First-principles data

YSc₂In₃N₆ (space group P4mm, tetragonal), neutral scandium vacancy defect (Vac_Sc) (site 1 of 2), supercell size: 48 atoms, reference: pure elements by r2SCAN => formation energy 9.7 eV
Cd5Zn2S7 (space group Cm), neutral S vacancy (site 4 of 7), 28-atom cell, from the pure elements by r2SCAN => formation energy 2.9 eV
Mg₅LaAg₄ (space group P4/mmm, tetragonal), neutral silver-on-magnesium antisite (Ag_Mg) (site 2 of 3), supercell size: 40 atoms, reference: pure elements by TM (remark: doubtful: it includes the strain energy of another functional's geometry) => formation energy 0.2 eV
InGa4Al3N8 (space group Cm), neutral Al-on-Ga antisite (site 4 of 4), 32-atom cell, from the pure elements by r2SCAN+rVV10 (remark: doubtful: it includes the strain energy of another functional's geometry) => formation energy -1.9 eV
LaRuIn (space group P31m, trigonal), neutral ruthenium vacancy defect (Vac_Ru) (next to 3 In and 6 La), supercell size: 27 atoms, reference: pure elements by r2SCAN => formation energy -0.2 eV
Ti₅MoCu₂ (space group I4/mmm, tetragonal), neutral titanium-on-molybdenum antisite (Ti_Mo), supercell size: 32 atoms, reference: pure elements by HSE06 (remark: doubtful: it includes the strain energy of another functional's geometry) => formation energy 0.5 eV
HfZrCN (space group P3m1, trigonal), neutral zirconium-on-hafnium antisite (Zr_Hf) (site 1 of 3), supercell size: 36 atoms, reference: pure elements by PBEsol => formation energy 0.0 eV
MnSnIn₄S₈ (space group R3m, rhombohedral), neutral interstitial sulfur (Sᵢ), supercell size: 28 atoms, reference: pure elements by SevenNet-l3i5 (machine-learned potential) (remark: not the ground state) => formation energy 0.9 eV
ZrFe₅Ga₇ (space group Cm, monoclinic), neutral iron vacancy defect (Vac_Fe) (next to 3 Fe and 7 Ga), supercell size: 26 atoms, reference: pure elements by PBEsol => formation energy 1.3 eV
La₃Te₂S (space group P3̄m1, trigonal), neutral interstitial lanthanum (Laᵢ), supercell size: 24 atoms, reference: pure elements by PET-OMat-S (machine-learned potential) => formation energy 3.8 eV
Sc₅Pd₄Si₆ (space group C2/m, monoclinic), neutral interstitial oxygen atom (Oᵢ), supercell size: 30 atoms, reference: pure elements by r2SCAN => formation energy -3.1 eV
MoVS₄, neutral vanadium-on-molybdenum antisite in a sheet, supercell size: 36 atoms, reference: pure elements by N12 (remark: doubtful: it includes the strain energy of another functional's geometry) => formation energy 0.2 eV
Nb₆WRh (space group I4/mmm, tetragonal), neutral niobium vacancy defect (Vac_Nb) (8-fold site), supercell size: 32 atoms, reference: pure elements by PBEsol => formation energy 3.3 eV
Ti2IrO5 (space group C2/m), neutral Ti vacancy (site 2 of 2), 48-atom cell, from the pure elements by BEEF-vdW (remark: doubtful: it includes the strain energy of another functional's geometry) => formation energy 2.3 eV
Ca₃La₅Se₈ (space group R3̄m, rhombohedral), neutral selenium vacancy defect (Vac_Se) (next to 3 Ca and 3 La), supercell size: 32 atoms, reference: pure elements by r2SCAN => formation energy 5.0 eV
Ge₂Si (space group C222₁, orthorhombic), neutral germanium vacancy defect (Vac_Ge) (site 1 of 3), supercell of 24 atoms, under germanium-rich conditions by HSE06 (remark: doubtful: it includes the strain energy of another functional's geometry) => formation energy 3.0 eV
In₃Al₃PSb₅ (space group P3m1, trigonal), neutral phosphorus-on-antimony antisite (P_Sb) (site 2 of 5), supercell size: 36 atoms, reference: pure elements by PBEsol => formation energy -0.3 eV
MgAg₆Al (space group P4/mmm, tetragonal), neutral aluminum vacancy defect (Vac_Al), supercell size: 32 atoms, reference: pure elements by PBEsol => formation energy 1.3 eV
RhPt₂Cu₈ (space group C2/m, monoclinic), neutral copper vacancy defect (Vac_Cu) (site 1 of 4), supercell size: 33 atoms, reference: pure elements by PBEsol => formation energy 1.5 eV
PtPdNi₂Si₂ (space group P4mm, tetragonal), neutral palladium-on-silicon antisite (Pd_Si) (next to 4 Ni, 4 Pd and 1 Pt), supercell size: 24 atoms, reference: pure elements by PBEsol => formation energy 3.1 eV
Ni₂Ge (space group P6̄2m, hexagonal), neutral germanium vacancy defect (Vac_Ge) (site 1 of 2), supercell of 27 atoms, under germanium-rich conditions by optB88-vdW (remark: doubtful: it includes the strain energy of another functional's geometry) => formation energy 1.4 eV
NiV2F12 (space group P-1), neutral F vacancy (site 3 of 6), 45-atom cell, from the pure elements by rVV10 (remark: doubtful: a label or description may not fit the structure that was computed) => formation energy 3.1 eV
Sr₅Sn₃ (space group Fmmm, orthorhombic), neutral strontium vacancy defect (Vac_Sr) (5-fold site), supercell of 32 atoms, under tin-rich conditions by BEEF-vdW (remark: doubtful: it includes the strain energy of another functional's geometry) => formation energy 1.2 eV
KBC₄N₄ (space group I4₁/a, tetragonal), neutral potassium vacancy defect (Vac_K), supercell size: 40 atoms, reference: pure elements by r2SCAN => formation energy 7.6 eV
BaIn₂Sb (space group P4mm, tetragonal), neutral indium-on-barium antisite (In_Ba), supercell size: 32 atoms, reference: pure elements by PBEsol => formation energy 2.5 eV
Zr4Mo4CN7 (space group Pm), neutral N interstitial, 32-atom cell, from the pure elements by r2SCAN => formation energy 0.4 eV
NiAl₁₂ (space group Im3̄, cubic), neutral aluminum-on-nickel antisite (Al_Ni), supercell of 52 atoms, under nickel-rich conditions by SevenNet-l3i5 (machine-learned potential) => formation energy 2.0 eV
Ba₂YZrO₆ (space group C2/m, monoclinic), neutral oxygen vacancy defect (Vac_O) (4-fold site), supercell size: 30 atoms, reference: pure elements by HSE06 (remark: doubtful: it includes the strain energy of another functional's geometry) => formation energy -1.9 eV
SnGeSi4N8 (space group I-4), neutral Sn vacancy, 56-atom cell, from the pure elements by SevenNet-l3i5 (machine-learned potential) => formation energy 6.6 eV
CdZnSeTe (space group I2₁2₁2₁, orthorhombic), neutral tellurium vacancy defect (Vac_Te) (site 1 of 2), supercell size: 32 atoms, reference: pure elements by PBEsol => formation energy 2.8 eV
Ag2In2GeO6 (space group C2/m), neutral O vacancy (4-fold site), 33-atom cell, from the pure elements by r2SCAN => formation energy 3.6 eV
TiCu2Ge (space group P4/mmm), neutral C interstitial, 32-atom cell, from the pure elements by r2SCAN+D3(BJ)-ATM => formation energy 0.2 eV